DFT results

At the r2SCAN level, monoclinic CuAgNb2O6 in P2_1, no. 4 shows an average bond length from Cu to its 3 closest atoms of 2.049 Å and an average bond length from Ag to its 3 closest atoms of 2.279 Å.